SiHI<sub>2</sub>* dissociation to SiHI* and I* on C54-phase TiSi<sub>2</sub>(131) with mixed Si/Ti termination (indexed with a < b < c) / r²SCAN+rVV10//rev-vdW-DF2 (remark: not checked against measurements) / reaction energy E<sub>rxn</sub>, non-interacting separate adsorbates: -0.98 eV
hydrogenated amorphous silicon carbon nitride (SiCN:H) with 21 at.% H (model composition Si<sub>46</sub>N<sub>32</sub>C<sub>26</sub>H<sub>28</sub>), reaction Si-C + H2 → Si-H + H-C of one molecule with one Si-C bond, a single typical 1.91 Å bond between the attacked Si (bound to 2 N, 2 C) and the leaving C (bound to 1 H, 3 Si, angles to the bond 97°, 112°, 127°) / r²SCAN+rVV10 (remark: this method missed its lab check on reaction energies; the glass is a bond-switching model; this glass's gap and easiest reactions may be those of defects) / energy of reaction from the separated gas molecule and glass, negative when energetically favored: 1.70 eV
reaction Rh(cod)(Cp)* + O* → Rh(cod)* + cyclo[CH(O)CHCHCHCH]* on Rh(211), cod: 1,5-cyclooctadiene / rev-vdW-DF2 (remark: this method puts whole depositions too far uphill; an adsorbate's ring lies on the surface, and has nearly left its metal) / reaction energy E<sub>rxn</sub>, non-interacting separate adsorbates: -0.71 eV
clean InN(000-1)-(2×2) with In adatoms, reaction HCl(g) → Cl* + H* (dissociative adsorption; Cl goes to the In adatom and H to the N rest atom) at an adatom and the nearest rest atom (bare In and bare N), 1.30 nm² supercell / HSE06-D3(BJ)//r²SCAN+rVV10 (remark: not checked against measurements) / reaction energy ΔE, separated reactants → product: -4.06 eV
(2×1) Si(100) with F on every dimer atom, one each, etch step (*O)(*Si)(*SiF)SiF + F(g) → (*O)(*Si)SiF2 + *SiF• (F• breaking the Si-Si dimer bond; O inserted in one of its back bonds), 1.18 nm² supercell / ωB97M-V//r²SCAN+rVV10 with a CCSD(T) cluster correction (remark: not checked against measurements) / ΔE<sub>rxn</sub> (separated reactants → product): -4.28 eV
Al(CH<sub>3</sub>)<sub>2</sub>F(a) → Al(CH<sub>3</sub>)<sub>2</sub>(a) + F(a) on RuAl(110)-Al/Ru / rev-vdW-DF2 (remark: this method puts whole depositions too far uphill) / reaction energy E<sub>rxn</sub>, non-interacting separate adsorbates: 0.56 eV
SiFI3(ads) → SiI3(ads) + F(ads) on clean Si-terminated ZrSi2(021), axes c < a < b / RPBE//rev-vdW-DF2 (remark: not checked against measurements) / reaction energy E<sub>rxn</sub>, non-interacting separate adsorbates: -0.58 eV
reaction Hf(NH2)CpCl3* → Hf(HCl)Cp(NH)Cl2* on Hf/N-terminated HfN(100) / optB88-vdW//rev-vdW-DF2 (remark: this method puts whole depositions too far uphill; an adsorbate's ring lies on the surface, and has nearly left its metal) / reaction energy E<sub>rxn</sub>, non-interacting separate adsorbates: 1.72 eV
amorphous phase of TeO<sub>2</sub>, reaction Te-O + NH3 → Te-NH2 + H-O of one molecule with one Te-O bond, a single typical 1.99 Å bond between the attacked Te (bound to 4 O) and the leaving O (bound to 2 Te, bond angle 123°) / r²SCAN on r²SCAN+rVV10 geometries (remark: the same calculation in r2SCAN+rVV10 missed its lab check on reaction energies; a learned potential made the glass; other bonds change too; the attacked bond doesn't fully break) / energy of reaction from the separated gas molecule and glass, negative when energetically favored: 1.02 eV
reaction Ti(N(CH3)2)Cl* → TiCl* + N(CH3)2* on N/Ti-terminated TiN(100) / optB88-vdW//rev-vdW-DF2 (remark: this method puts whole depositions too far uphill) / reaction energy E<sub>rxn</sub>, non-interacting separate adsorbates: 1.70 eV
fluorosilicate glass (SiOF) with 7% F (modelled as Si36F8O68), reaction Si-F + H2S → Si-SH + HF of one molecule with one Si-F bond, at one 1.58 Å bond picked for a low transition state and for a low product, with the attacked Si bonded to 1 F and 3 O, and the leaving F to 1 Si / PBE0-D3(BJ) on r²SCAN+rVV10 geometries (remark: the same calculation in r2SCAN+rVV10 missed its lab check on reaction energies; the glass is a bond-switching model) / energy change on reaction (starting from the free gas and the empty glass, by-product lost to the gas phase, negative if energetically favoured): 0.63 eV
splitting of cyclo[CH<sub>2</sub>CH<sub>2</sub>CH<sub>2</sub>CHCHCH] into cyclohexa-1,3-diene and atomic hydrogen on iridium (100) (all species adsorbed), chd: 1,3-cyclohexadiene / rev-vdW-DF2 (remark: not checked against measurements) / reaction energy E<sub>rxn</sub>, non-interacting separate adsorbates: -0.56 eV
reaction H2* → 2 H* on Si-terminated IrSi(011) (axes b < a < c) precovered with 7.6 Si per nm², supercell area of 1.57 nm² / r²SCAN+rVV10//rev-vdW-DF2 (remark: not checked against measurements) / reaction energy E<sub>rxn</sub>, non-interacting separate adsorbates: -1.23 eV
amorphous phase of Al<sub>3</sub>O<sub>3</sub>N, reaction Al-N + HCl → Al-Cl + H-N of one molecule with one Al-N bond, at one 1.97 Å bond picked for a low transition state and for a low product, with the attacked Al bonded to 2 O and 2 N, and the leaving N to 4 Al at angles of 106°, 113° and 117° to the bond / r²SCAN on r²SCAN+rVV10 geometries (remark: the same calculation in r2SCAN+rVV10 missed its lab check on reaction energies; a learned potential made the glass; other bonds change too; the search is unsure in glasses with a metal; the molecule falls apart with no barrier; includes a lasting rearrangement of the glass) / energy of reaction from the separated gas molecule and glass, negative when energetically favored: 0.23 eV
amorphous SiO2 with one OH group to six Si (modelled as Si36O75H6), reaction Si-OH + HBr → Si-Br + H2O of one molecule with one Si-OH bond, lowest found in a search over such bonds / rev-vdW-DF2 on r²SCAN+rVV10 geometries (remark: the same calculation in r2SCAN+rVV10 missed its lab check on reaction energies; the glass is a bond-switching model) / energy change on reaction (starting from the free gas and the empty glass, by-product lost to the gas phase, negative if energetically favoured): 0.12 eV
the reaction CH3N(CH3)CH2CH2N* → CH3N(CH2)CH2CH2N* + H* on Co/Si-terminated CoSi2(110) / rev-vdW-DF2 (remark: not checked against measurements) / reaction energy E<sub>rxn</sub>, non-interacting separate adsorbates: 0.13 eV